According to GGA-PBEsol, La replacing Gd in Gd2Ti2O7 (gadolinium titanate) [Fd-3m] (substituted fraction x = 1/8) has a substitution energy of 0.12 eV.